Calculated properties

amorphous SiO2 with 4.1 OH/nm², reaction O-H* + Ru(PhEt)(Et-chd) → O-Ru(Et-chd)(PhEt·H)* (Ru(PhEt)(Et-chd) = (1-ethyl-1,4-cyclohexadiene)(ethylbenzene)ruthenium), surface cell area 1.45 nm² / r2SCAN+rVV10 (remark: this method missed its lab check on barriers; a lower path may exist; an approximate top, which may be no true saddle; one patch of a glass that a learned potential made; the slab has a lower form) / ETS − E(separated reactants): -0.02 eV